{"formula": "PaScGe2O8", "sg": "I-4m2, No. 119", "xc": "r2SCAN", "valence-band separation Ev1 − Ev2 [eV]": 0.00}
{"formula": "AlCaKF6", "sg": "Imma, No. 74", "xc": "r2SCAN", "valence-band separation Ev1 − Ev2 [eV]": 0.00}